First-principles data

| Crystal | Symmetry | Method | Cell volume per atom [Å³ per atom] |
|---|---|---|---|
| SrAgRu2O8 | C2/m | DFT-r2SCAN | 16 |
| AgIn5Te4Se4 | P-42m | r2SCAN+rVV10 | 32 |